Simulation summary

Within r2SCAN-D4//ωB97X-D3(BJ), the gas-phase dissociative electron attachment e⁻ + WCl4(OiPr)2 → WCl3(OiPr)2 + Cl⁻ (remark: not checked against measurements) is found to have a thermochemical reaction threshold ΔE(0 K) of -0.64 eV. Within r2SCAN+rVV10, Co on Al's site in GaAlSb2 (space group P-4m2) (an ordered alloy) is found to have an unpaired electron count at charge 0 of 2, an unpaired electron count at charge -1 of 3, a m_loc(Co), q = 0, PAW-sphere projection of 1.96 Bohr magnetons and a m_loc(Co), q = -1, PAW-sphere projection of 2.11 Bohr magnetons.